First-principles data

Compound	Symmetry	Case	Method	Remark	Result
ilmenite ZnSnO3	-	Mo substituting for Zn (Mo_Zn), 1 in every 8 substituted	PBEsol	doubtful: the moment doesn't fit the electron count, so bands are partly filled on this k-mesh	net spin moment of the cell 2.963 μB; largest spin moment on one atom 1.784 μB
SrAs (strontium arsenide)	No. 71	-	HISS	-	calculated smallest direct gap 1.397 eV
intermetallic Ca3Cu7MgZn	No. 160	-	PBEsol	-	calculated band gap 0.00 eV
(100) intermetallic MnFeSn4 surface	No. 97	d_slab = 9.7 Å	HSE06	doubtful: it includes the strain energy of another functional's geometry	surface energy 0.80 J/m²